Calculated properties

| formula | symmetry | case | theory | result |
|---|---|---|---|---|
| RbSbF5 | P1 | (011) surface | band alignment in G0W0 (on r2SCAN's bands) | E_vac − E_VBM at the G0W0 level 9.77 eV; depth of the G0W0 conduction band minimum below the vacuum level at the most stable surface 2.51 eV |
| Fe7Ni | Im-3m | - | DFT (r2SCAN) | average volume per atom 11.6 Å³/atom |